Relaxed structures from a DFT study of C on N's site at the threading mixed (a+c) dislocation in AlN (P63mc)

They can include metastable forms and reference structures, such as a clean host or a free molecule. Learned potentials proposed many of the starting structures, and made any amorphous part.

The defect in the dipole's cell (Al336CN335, net moment 1 μB), relaxed in r2SCAN:
672
Lattice="18.421 -18.8895 1.8583 18.7425 18.8895 -2.6399 0 0 9.9566" pbc="T T T"
N 22.89 11.658 -1.552
N 16.708 11.742 -1.481
Al 27.486 7.237 -1.407
N 19.829 11.699 -1.433
N 15.325 14.504 -1.356
Al 25.935 9.856 -1.271
N 18.469 14.422 -1.254
N 21.553 14.378 -1.287
Al 13.498 9.947 -1.16
Al 24.432 7.211 -1.081
Al 26.065 4.584 -1.041
Al 15.111 7.205 -1.004
Al 22.872 9.874 -1.004
Al 24.457 12.522 -1.024
N 20.382 17.099 -0.979
N 17.298 17.16 -0.965
Al 18.259 7.214 -0.888
Al 21.366 7.203 -0.913
Al 16.654 9.921 -0.949
Al 19.784 9.896 -0.898
Al 15.143 12.658 -0.945
Al 27.883 2.04 -0.76
Al 16.835 4.515 -0.799
Al 19.959 4.518 -0.769
Al 23.036 4.52 -0.84
Al 18.298 12.602 -0.803
Al 21.402 12.571 -0.829
Al 31.395 1.291 -0.661
Al 24.847 1.851 -0.668
Al 34.488 0.996 -0.637
Al 18.684 1.818 -0.577
Al 21.771 1.818 -0.598
Al 16.962 15.338 -0.603
Al 20.065 15.285 -0.581
Al 29.582 -0.467 -0.509
Al 23.593 -0.879 -0.376
Al 26.665 -0.8 -0.379
N 31.869 4.68 -0.298
Al 18.898 18.011 -0.276
N 30.365 -4.292 -0.09
Al 25.456 -3.563 -0.102
Al 9.439 0.451 -0.073
Al 33.415 3.715 -0.086
N 7.095 4.414 -0.015
Al 28.645 -3.442 0.101
Al 6.548 0.776 0.052
Al 3.49 0.866 0.06
Al 27.192 -6.243 0.183
Al 13.18 -3.684 0.236
N 28.98 4.644 0.333
N 8.837 7.101 0.302
Al 5.429 3.536 0.387
Al 30.359 -6.125 0.522
N 10.375 4.27 0.479
N 27.437 7.251 0.472
N 10.408 9.918 0.454
N 8.716 -4.668 0.63
Al 8.62 3.432 0.601
N 25.896 9.882 0.613
Al 11.768 -6.375 0.709
Al 30.551 3.878 0.74
Al 7.196 6.207 0.701
N 11.966 7.117 0.651
N 7.17 -7.276 0.789
N 26.052 4.561 0.84
N 24.412 7.212 0.806
N 13.52 9.946 0.758
N 32.643 -1.549 0.944
Al 29.016 6.403 0.889
N 15.126 7.193 0.91
N 22.848 9.889 0.888
N 24.409 12.56 0.863
Al 10.256 -9.021 0.977
Al 10.271 -3.88 0.998
N 13.68 4.41 0.963
Al 10.364 6.124 1.041
N 18.269 7.207 1.016
N 21.364 7.201 0.983
Al 27.47 9.008 1.041
N 16.664 9.922 0.958
N 19.777 9.905 1.002
N 15.156 12.664 0.962
Al 32.274 -3.38 1.081
N 27.937 1.958 1.125
N 16.856 4.494 1.109
N 19.976 4.504 1.131
N 23.046 4.507 1.053
N 18.283 12.621 1.099
N 21.369 12.597 1.067
Al 8.742 -6.417 1.201
N 5.816 -4.576 1.162
N 31.42 1.408 1.238
N 24.875 1.822 1.232
Al 11.939 8.973 1.191
N 34.497 1.044 1.271
N 12.503 1.609 1.329
N 15.609 1.761 1.315
N 18.706 1.799 1.326
N 21.795 1.8 1.303
Al 25.981 6.348 1.311
Al 13.52 11.782 1.349
N 20.012 15.32 1.319
N 16.909 15.36 1.3
N 29.558 -0.519 1.365
Al 27.621 3.748 1.398
Al 13.557 6.257 1.416
Al 24.406 8.986 1.37
N 7.79 -1.97 1.496
N 20.531 -0.91 1.537
N 23.614 -0.901 1.524
N 26.676 -0.839 1.515
Al 12.163 3.437 1.541
Al 22.927 6.306 1.545
Al 15.076 9.023 1.455
Al 22.906 11.653 1.537
N 4.719 -1.836 1.601
N 11.319 -1.334 1.632
N 14.355 -0.997 1.636
N 17.444 -0.92 1.572
Al 34.268 -0.786 1.621
Al 24.616 3.632 1.645
Al 16.714 6.314 1.595
Al 19.839 6.311 1.634
Al 18.221 9.012 1.578
Al 21.33 8.99 1.551
Al 16.692 11.723 1.588
Al 19.824 11.688 1.645
N 18.849 18.051 1.623
N 22.322 -14.388 1.711
N 19.206 -14.337 1.729
Al 7.378 -3.751 1.725
N 22.351 -3.619 1.739
Al 15.324 3.581 1.717
Al 15.265 14.447 1.676
N 19.249 -3.615 1.759
N 25.485 -3.592 1.805
Al 31.318 -0.489 1.77
N 9.413 0.483 1.79
Al 18.453 3.612 1.777
Al 21.551 3.61 1.755
N 33.387 3.793 1.784
Al 18.437 14.392 1.82
Al 21.535 14.356 1.796
Al 18.834 -17.979 1.945
N 16.153 -14.265 1.888
N 20.933 -11.685 1.874
N 24.081 -11.735 1.932
N 22.552 -9.019 1.937
N 20.943 -6.317 1.88
N 24.069 -6.32 1.918
N 16.178 -3.635 1.867
N 6.557 0.816 1.942
Al 23.378 0.917 1.944
Al 26.48 0.997 1.886
Al 29.577 1.397 1.927
N 17.837 -11.643 1.975
N 19.433 -8.99 1.962
N 17.846 -6.308 1.965
Al 4.387 -3.646 1.976
N 28.684 -3.474 2.004
Al 14.13 0.832 2.011
N 3.508 0.895 1.959
Al 17.201 0.896 1.993
Al 20.287 0.905 1.978
Al 33.038 2.013 2.04
N 16.345 -8.979 2.134
N 25.697 -9.026 2.057
N 27.22 -6.259 2.092
N 13.155 -3.76 2.103
Al 17.279 17.118 2.11
Al 20.355 17.071 2.097
Al 20.73 -15.298 2.214
N 14.781 -6.342 2.187
Al 19.023 -1.803 2.212
Al 22.109 -1.801 2.189
Al 25.203 -1.762 2.202
Al 28.304 -1.624 2.204
Al 11.173 0.52 2.177
Al 17.662 -15.256 2.297
N 14.769 -11.606 2.251
Al 15.951 -1.825 2.285
Al 9.484 -1.488 2.332
Al 6.338 -1.02 2.276
Al 3.235 -0.926 2.332
N 5.451 3.571 2.295
Al 22.474 -12.617 2.425
Al 20.82 -4.507 2.381
Al 23.941 -4.497 2.404
Al 12.9 -1.97 2.396
Al 19.374 -12.58 2.453
Al 20.985 -9.902 2.514
N 13.268 -8.973 2.451
Al 19.408 -7.199 2.528
Al 22.51 -7.211 2.497
N 30.407 -6.128 2.454
Al 17.745 -4.506 2.457
Al 27.122 -4.412 2.543
N 8.634 3.436 2.491
N 30.412 3.717 2.51
Al 16.32 -12.533 2.645
Al 17.903 -9.877 2.622
Al 24.107 -9.929 2.557
Al 25.65 -7.194 2.599
N 11.716 -6.344 2.588
Al 8.189 1.592 2.648
N 7.224 6.225 2.61
N 11.726 -11.596 2.671
Al 27.248 -9.946 2.748
Al 16.347 -7.202 2.695
Al 14.721 -4.552 2.655
Al 5.107 1.741 2.654
Al 2.024 1.801 2.659
Al 28.801 -7.118 2.849
N 10.145 -3.663 2.769
Al 31.959 4.613 2.816
N 28.956 6.367 2.77
Al 14.841 -9.854 2.882
N 10.205 -8.996 2.858
N 27.423 8.983 2.925
Al 13.296 -12.481 3.042
Al 13.298 -7.209 3.012
N 32.17 -3.438 2.963
Al 7.098 4.374 3.047
N 10.419 6.125 2.964
N 8.687 -6.363 3.08
Al 11.704 -4.555 3.103
Al 30.434 -4.297 3.053
N 11.973 8.96 3.109
N 25.928 6.314 3.197
Al 11.789 -9.853 3.268
N 27.523 3.672 3.263
N 13.584 6.242 3.327
N 24.369 8.969 3.259
N 13.542 11.788 3.267
N 12.143 3.448 3.433
N 22.888 6.281 3.439
Al 8.807 7.087 3.363
N 15.093 9.019 3.366
N 21.311 8.983 3.447
N 22.889 11.659 3.426
Al 10.262 -7.248 3.45
N 34.222 -0.763 3.512
N 24.552 3.591 3.537
Al 29.087 4.625 3.452
N 16.711 6.3 3.501
N 19.816 6.293 3.534
N 18.22 9.011 3.481
Al 10.378 9.908 3.515
N 16.706 11.74 3.496
N 19.827 11.7 3.545
N 7.279 -3.667 3.591
N 31.3 -0.53 3.643
N 15.302 3.56 3.624
Al 10.42 4.296 3.564
Al 27.485 7.239 3.572
N 15.277 14.494 3.589
Al 8.833 -4.626 3.748
N 18.419 3.587 3.68
N 21.504 3.578 3.654
Al 11.949 7.126 3.712
Al 25.935 9.857 3.707
N 18.453 14.422 3.724
N 21.547 14.378 3.692
N 18.85 -17.946 3.847
N 23.33 0.878 3.845
N 26.433 0.949 3.789
N 29.538 1.324 3.816
Al 13.498 9.943 3.823
Al 7.216 -7.258 3.886
N 4.319 -3.6 3.868
N 14.103 0.798 3.906
N 17.165 0.863 3.892
N 20.244 0.871 3.879
N 33.024 2.052 3.919
Al 26.066 4.582 3.938
Al 24.432 7.211 3.898
Al 32.635 -1.664 3.98
Al 13.656 4.452 4.024
Al 15.111 7.204 3.976
Al 16.654 9.92 4.03
Al 22.871 9.874 3.974
Al 24.457 12.522 3.954
Al 15.139 12.653 4.034
N 20.377 17.099 3.999
N 17.29 17.153 4.011
N 20.746 -15.27 4.117
N 18.982 -1.837 4.112
N 22.071 -1.834 4.09
N 25.169 -1.802 4.104
N 28.261 -1.691 4.102
N 11.154 0.551 4.052
Al 23.036 4.52 4.138
Al 18.259 7.214 4.09
Al 21.366 7.203 4.066
Al 19.784 9.897 4.081
Al 21.401 12.571 4.15
N 17.667 -15.223 4.193
N 15.91 -1.864 4.181
N 9.426 -1.382 4.234
N 6.279 -0.966 4.179
N 3.179 -0.88 4.232
Al 27.893 2.031 4.219
Al 16.836 4.515 4.18
Al 19.959 4.518 4.209
Al 18.295 12.602 4.177
N 19.373 -12.56 4.349
N 22.486 -12.595 4.328
Al 5.828 -4.598 4.259
N 20.79 -4.529 4.281
N 23.923 -4.52 4.311
N 12.881 -2.024 4.275
Al 34.486 0.983 4.342
Al 31.407 1.244 4.325
Al 24.849 1.85 4.31
N 20.98 -9.894 4.414
N 19.384 -7.207 4.424
N 22.501 -7.218 4.401
N 17.702 -4.534 4.351
Al 12.503 1.674 4.399
Al 15.592 1.791 4.389
Al 18.684 1.818 4.402
Al 21.772 1.818 4.38
Al 16.932 15.333 4.369
Al 20.057 15.285 4.396
N 16.303 -12.508 4.531
N 17.881 -9.87 4.514
N 24.117 -9.924 4.464
N 25.658 -7.207 4.512
N 14.66 -4.587 4.54
N 27.114 -4.446 4.46
Al 29.579 -0.49 4.476
N 8.138 1.655 4.539
Al 17.368 -17.034 4.578
N 16.305 -7.215 4.584
Al 7.737 -2.045 4.595
Al 17.427 -0.896 4.649
Al 20.509 -0.891 4.614
Al 23.592 -0.879 4.603
Al 26.663 -0.803 4.599
N 1.979 1.843 4.558
N 5.065 1.788 4.554
N 27.273 -9.957 4.665
Al 4.688 -1.869 4.678
Al 11.289 -1.214 4.727
Al 14.341 -0.955 4.712
N 31.875 4.681 4.681
Al 18.891 18.008 4.703
Al 19.244 -14.371 4.811
Al 22.343 -14.417 4.785
N 14.803 -9.859 4.768
N 28.826 -7.141 4.767
Al 19.235 -3.597 4.837
Al 22.329 -3.6 4.812
N 13.251 -12.496 4.92
N 13.241 -7.235 4.896
Al 25.455 -3.565 4.871
Al 9.438 0.451 4.905
Al 33.414 3.705 4.889
Al 16.213 -14.306 4.982
Al 20.948 -11.699 4.953
Al 24.075 -11.748 5
Al 19.444 -8.988 5.043
Al 22.546 -9.017 5.011
Al 17.852 -6.295 5.048
Al 20.935 -6.304 4.958
Al 24.05 -6.306 4.991
N 11.621 -4.634 4.972
N 30.382 -4.289 4.955
Al 16.177 -3.609 4.952
Al 6.547 0.776 5.031
Al 3.489 0.866 5.039
N 7.094 4.413 4.963
Al 17.872 -11.657 5.062
N 11.741 -9.876 5.149
Al 25.676 -9.027 5.124
Al 28.634 -3.456 5.081
Al 16.372 -8.977 5.223
Al 27.188 -6.247 5.159
Al 13.18 -3.684 5.214
Al 14.825 -11.627 5.344
N 10.204 -7.279 5.33
Al 14.802 -6.321 5.282
N 28.979 4.647 5.312
N 8.836 7.099 5.28
Al 5.428 3.536 5.366
N 10.403 9.912 5.431
Al 13.312 -8.984 5.546
Al 30.348 -6.151 5.508
N 10.375 4.269 5.457
N 27.437 7.252 5.451
N 8.715 -4.668 5.609
Al 8.62 3.432 5.579
N 11.966 7.117 5.63
N 25.896 9.882 5.592
Al 11.768 -6.374 5.688
Al 30.551 3.881 5.708
Al 7.196 6.206 5.679
N 13.519 9.952 5.74
Al 11.786 -11.623 5.769
N 7.169 -7.275 5.767
N 26.052 4.56 5.818
N 24.413 7.211 5.784
N 24.409 12.56 5.842
N 32.615 -1.637 5.906
N 13.679 4.41 5.942
Al 29.016 6.404 5.869
N 15.126 7.194 5.888
N 16.666 9.921 5.937
N 22.849 9.889 5.866
N 15.165 12.667 5.943
Al 10.255 -9.02 5.955
Al 10.271 -3.88 5.977
Al 32.135 -3.489 6.012
N 23.046 4.507 6.031
Al 10.364 6.124 6.02
N 18.269 7.207 5.994
N 21.365 7.2 5.961
Al 27.47 9.009 6.019
N 19.778 9.904 5.98
N 21.371 12.597 6.046
N 5.814 -4.575 6.14
N 27.943 1.954 6.102
N 16.856 4.494 6.088
N 19.976 4.504 6.11
N 18.287 12.621 6.079
Al 8.742 -6.416 6.179
N 34.49 1.025 6.245
N 31.428 1.369 6.216
N 24.876 1.822 6.21
Al 11.939 8.975 6.17
N 29.553 -0.539 6.349
N 12.503 1.609 6.308
N 15.609 1.761 6.293
N 18.706 1.799 6.304
N 21.795 1.8 6.281
Al 25.981 6.348 6.289
Al 24.406 8.986 6.348
Al 13.515 11.801 6.326
N 20.019 15.32 6.296
N 16.931 15.364 6.274
Al 27.622 3.746 6.374
Al 13.557 6.258 6.394
Al 15.075 9.026 6.433
N 17.323 -16.995 6.475
N 7.789 -1.97 6.474
N 17.443 -0.921 6.55
N 20.529 -0.909 6.515
N 23.611 -0.901 6.502
N 26.67 -0.839 6.493
Al 12.163 3.438 6.519
Al 22.927 6.306 6.523
Al 21.33 8.99 6.529
Al 22.907 11.653 6.515
N 4.717 -1.836 6.579
N 11.319 -1.333 6.611
N 14.355 -0.998 6.615
Al 34.248 -0.813 6.596
Al 24.616 3.632 6.624
Al 16.714 6.315 6.574
Al 19.839 6.31 6.612
Al 18.221 9.011 6.557
Al 16.694 11.723 6.567
Al 19.826 11.687 6.624
N 18.852 18.052 6.601
N 22.321 -14.388 6.69
N 19.205 -14.339 6.707
Al 7.377 -3.751 6.703
N 19.248 -3.615 6.737
N 22.347 -3.619 6.717
Al 15.323 3.581 6.696
Al 21.551 3.61 6.733
Al 15.294 14.466 6.671
N 16.178 -3.635 6.845
N 25.472 -3.593 6.779
Al 31.311 -0.54 6.765
N 9.412 0.483 6.768
Al 18.453 3.613 6.755
N 33.389 3.781 6.758
Al 18.448 14.394 6.796
Al 21.54 14.356 6.774
Al 18.833 -17.981 6.925
N 16.153 -14.269 6.867
N 20.933 -11.686 6.853
N 24.08 -11.736 6.91
N 19.432 -8.991 6.94
N 22.551 -9.019 6.916
N 17.846 -6.308 6.943
N 20.942 -6.317 6.858
N 24.065 -6.321 6.897
N 6.556 0.816 6.921
N 3.506 0.895 6.937
Al 23.378 0.917 6.922
Al 26.48 0.997 6.864
Al 29.585 1.385 6.904
N 17.836 -11.644 6.954
N 25.694 -9.028 7.035
Al 4.384 -3.646 6.954
N 28.632 -3.48 6.98
Al 14.13 0.832 6.989
Al 17.201 0.896 6.971
Al 20.287 0.905 6.956
Al 33.036 1.998 7.018
N 16.345 -8.979 7.112
N 27.21 -6.263 7.07
N 13.155 -3.76 7.081
Al 17.278 17.125 7.086
Al 20.357 17.072 7.075
Al 20.729 -15.298 7.192
N 14.77 -11.606 7.228
N 14.781 -6.342 7.166
Al 19.022 -1.803 7.191
Al 22.107 -1.8 7.167
Al 25.197 -1.762 7.18
Al 28.288 -1.627 7.187
Al 11.172 0.521 7.155
Al 17.662 -15.259 7.276
Al 15.95 -1.825 7.263
Al 9.483 -1.487 7.31
Al 6.337 -1.02 7.255
Al 3.232 -0.926 7.31
N 5.451 3.571 7.273
Al 19.374 -12.581 7.431
Al 22.474 -12.618 7.404
N 13.269 -8.973 7.429
N 30.377 -6.147 7.42
Al 17.744 -4.506 7.435
Al 20.818 -4.507 7.36
Al 23.933 -4.498 7.382
Al 12.9 -1.97 7.374
Al 20.984 -9.903 7.493
Al 24.105 -9.931 7.535
Al 19.408 -7.199 7.506
Al 22.508 -7.212 7.476
Al 27.088 -4.419 7.525
N 8.634 3.436 7.47
N 30.419 3.708 7.478
Al 16.319 -12.535 7.623
N 11.727 -11.597 7.649
Al 17.902 -9.878 7.6
Al 25.644 -7.198 7.579
N 11.717 -6.344 7.567
Al 14.721 -4.552 7.634
Al 8.189 1.592 7.626
Al 5.106 1.741 7.633
Al 2.022 1.8 7.637
N 7.224 6.225 7.588
Al 27.245 -9.95 7.727
Al 16.347 -7.202 7.674
N 10.145 -3.663 7.747
N 28.959 6.363 7.75
N 10.206 -8.997 7.836
Al 28.789 -7.131 7.833
Al 31.963 4.606 7.791
Al 14.842 -9.854 7.861
Al 30.282 -4.285 7.933
N 10.419 6.125 7.942
N 27.424 8.982 7.903
Al 13.298 -12.481 8.021
Al 13.298 -7.209 7.991
C 32.118 -3.353 8.025
Al 7.098 4.374 8.026
N 8.688 -6.364 8.058
Al 11.705 -4.555 8.081
N 11.973 8.962 8.087
Al 11.789 -9.854 8.246
N 27.521 3.677 8.238
N 25.928 6.315 8.175
N 24.369 8.969 8.237
N 13.545 11.797 8.245
N 13.584 6.243 8.305
Al 8.808 7.088 8.341
N 15.093 9.021 8.344
Al 10.263 -7.249 8.428
N 12.143 3.448 8.411
Al 29.093 4.618 8.428
N 22.888 6.281 8.418
N 21.312 8.983 8.425
N 34.23 -0.741 8.488
N 24.552 3.591 8.516
Al 10.42 4.296 8.543
N 16.71 6.3 8.479
N 19.816 6.293 8.512
N 18.22 9.011 8.46
Al 10.38 9.911 8.495
N 7.28 -3.667 8.569
N 31.304 -0.458 8.63
N 15.302 3.56 8.602
N 21.504 3.578 8.632
Al 8.834 -4.627 8.726
N 18.419 3.587 8.659
Al 11.949 7.127 8.69
N 18.847 -17.949 8.826
N 4.322 -3.601 8.845
N 23.329 0.878 8.823
N 26.429 0.951 8.766
N 29.524 1.348 8.792
Al 7.217 -7.258 8.864
N 14.103 0.798 8.885
N 17.165 0.863 8.871
N 20.244 0.871 8.857
N 33.03 2.07 8.901
Al 32.627 -1.589 9.004
N 11.154 0.551 9.03
Al 13.656 4.453 9.002
N 20.746 -15.27 9.095
N 18.982 -1.837 9.09
N 22.071 -1.834 9.069
N 25.171 -1.801 9.082
N 28.268 -1.68 9.081
N 17.666 -15.228 9.171
Al 5.83 -4.598 9.237
N 15.91 -1.864 9.16
N 9.426 -1.382 9.212
N 6.28 -0.966 9.157
N 3.181 -0.88 9.21
N 19.373 -12.561 9.328
N 22.486 -12.595 9.306
N 17.702 -4.534 9.329
N 20.79 -4.529 9.26
N 23.924 -4.518 9.29
N 12.881 -2.024 9.253
N 20.98 -9.894 9.392
N 24.117 -9.924 9.443
N 19.384 -7.207 9.403
N 22.501 -7.218 9.38
N 27.113 -4.441 9.442
Al 12.504 1.674 9.378
Al 15.592 1.791 9.368
N 16.303 -12.512 9.509
N 17.881 -9.871 9.492
N 25.659 -7.206 9.492
N 14.66 -4.587 9.518
N 8.138 1.655 9.517
N 1.98 1.844 9.536
N 5.065 1.788 9.532
Al 17.362 -17.041 9.554
N 27.274 -9.956 9.644
N 16.305 -7.215 9.563
Al 7.738 -2.045 9.573
Al 17.427 -0.896 9.627
Al 20.51 -0.891 9.592
N 14.803 -9.861 9.747
Al 4.689 -1.869 9.656
Al 11.289 -1.214 9.705
Al 14.341 -0.955 9.69
Al 19.243 -14.373 9.789
Al 22.343 -14.418 9.764
N 28.829 -7.14 9.752
Al 19.235 -3.597 9.816
Al 22.329 -3.6 9.792
N 13.253 -12.501 9.899
Al 20.947 -11.699 9.931
N 13.241 -7.236 9.875
Al 20.935 -6.304 9.936
Al 16.177 -3.609 9.93
Al 16.212 -14.311 9.959
Al 17.872 -11.659 10.04
Al 24.076 -11.748 9.979
Al 19.443 -8.989 10.022
Al 22.546 -9.016 9.99
Al 17.852 -6.295 10.027
Al 24.051 -6.305 9.969
N 11.621 -4.635 9.95
N 11.742 -9.878 10.128
Al 25.677 -9.026 10.103
Al 16.372 -8.978 10.201
Al 14.826 -11.63 10.322
N 10.205 -7.28 10.308
Al 14.802 -6.322 10.26
Al 13.313 -8.985 10.524
Al 11.788 -11.625 10.748
N 17.326 -16.99 11.452
